Simulation summary

compound & symmetry & case & method & remark & result \\
\hline
bare W(110) & - & tetrakis(dimethylamido)hafnium adsorbed on a full inhibitor layer of acetic acid (bound by AcOH → C2H3O2* + ½ H2; 7.4 per nm²), 1.48 nm² cell, gas at 10 Pa & transition-state theory on rev-vdW-DF2//r2SCAN+rVV10 & not checked against measurements; with estimated vibrations & log10 of the equilibrium fractional coverage by the intact molecule, ignoring reactions (250 °C) -11.2 \\
gaseous ZrCpF2 & - & name: (cyclopentadienyl)difluorozirconium & PBE0-D3(BJ)//ωB97X-D3(BJ) & not checked against measurements & vertical ionization energy 6.88 eV; adiabatic ionization energy 6.77 eV; vertical electron affinity 0.28 eV; adiabatic electron affinity 0.37 eV; anion vertical detachment energy 0.43 eV \\
Ga$_2$O$_3$ in the amorphous phase & - & 14 O atoms (those within 4 Å of the defect) at an O vacancy (charge 0; the missing O was bonded to 2 Ga; nearest metals Ga at 1.3 Å, Ga at 1.6 Å, Ga at 3.0 Å, Ga at 3.5 Å and Ga at 3.7 Å) & DFT-r2SCAN & not checked against measurements; a learned potential made the glass; includes a lasting rearrangement of the glass & mean initial-state O 1s binding-energy shift (relative to the same atoms without the defect) -0.14 eV \\
AlMg$_3$Pt$_2$ & No. 227 & r2SCAN-optimized geometry & DFT-PBEsol & - & mean Fermi velocity 6.01 ×10⁵ m/s \\
a single Cu adatom on Cu(100) with Zn in a quarter of its top layer & - & - & transition-state theory on RPBE with r2SCAN+rVV10's prefactor & not checked against measurements; the added element's arrangement is assumed; the prefactor is assumed, and may be tenfold off & rate per path of exchange with a surface atom (25 °C) 390 s⁻¹; rate per path of exchange with a surface atom (100 °C) 39000 s⁻¹; rate per path of exchange with a surface atom (250 °C) 7.5e+06 s⁻¹; rate per path of exchange with a surface atom (400 °C) 1.4e+08 s⁻¹ \\
the (41-54) twin boundary in hcp Ru & - & - & RPBE & not checked against measurements & work of separation 3.80 J/m² \\
0°-aligned WS$_2$ bilayer undergoing interlayer slip from AbA-BcB to AbA-CaC stacking & - & 0.5 GPa out-of-plane compression, bottom-to-top site notation, anions capitalized & r2SCAN+rVV10 & not checked against measurements & lattice constant (fixed at the lone layer's) 3.173 Å; change in the electrostatic potential step (vacuum above minus below) 122.3 mV; switchable 2D polarization (half the magnitude of the change in the vertical dipole per area) 0.541 pC/m; sliding barrier 16.58 meV per unit cell; sliding barrier per area 1.901 meV/Å²; peak interlayer shear stress 523 MPa \\
β-Si$_3$N$_4$(0001) surface with 6.0 NH$_2$ and 6.0 NH groups per nm² & - & Cl atom (in Cl2Si; bonded to Si; accepting 2 H bonds from N; one of 2 alike) of the adsorbed product of the step N-H* + N-SiCl3* → (N)2SiCl2* + HCl (earlier: SiCl4 binds at N-H and loses Cl as HCl), adsorption density 0.67 nm⁻² & r2SCAN ΔSCF on r2SCAN+rVV10 geometries & not checked against measurements; the product may have lower forms & core-level Cl 2p3/2 binding-energy shift (relative to Cl bonded to Si in gaseous SiCl4) -3.15 eV; initial-state part of the Cl 2p3/2 shift (relative to Cl bonded to Si in gaseous SiCl4) -1.79 eV; final-state (screening) part of the Cl 2p3/2 shift (relative to Cl bonded to Si in gaseous SiCl4) -1.36 eV \\